Calculated properties

| compound | symmetry | method | superconducting temperature by anisotropic Eliashberg theory in r2SCAN [K] |
|---|---|---|---|
| Hf6CO | P-31c | anisotropic Eliashberg theory in r²SCAN | 0.0 |
| Zr3Sc | Pm-3m | anisotropic Eliashberg theory in r²SCAN | 15.4 |
| Ni3H2Se | I4/mmm | anisotropic Eliashberg theory in r²SCAN | 0.6 |
| Be15Pd2Li | P-6m2 | anisotropic Eliashberg theory in r²SCAN | 0.1 |
| Pt4Tm3 | R-3 | anisotropic Eliashberg theory in r²SCAN | 0.0 |
| YCaTe2 | P4/nmm | anisotropic Eliashberg theory in r²SCAN | 4.1 |
| Ti5Sc3N8 | R-3m | anisotropic Eliashberg theory in r²SCAN | 4.4 |
| TiTa3 | C2/m | anisotropic Eliashberg theory in r²SCAN | 11.2 |
| TcMo2 | P4_2/mmc | anisotropic Eliashberg theory in r²SCAN | 16.2 |
| Sn2MoNb4Ti | P-4m2 | anisotropic Eliashberg theory in r²SCAN | 24.2 |
| Co3NiSi4 | R3 | anisotropic Eliashberg theory in r²SCAN | 0.0 |
| TiHfN2 | R-3m | anisotropic Eliashberg theory in r²SCAN | 11.4 |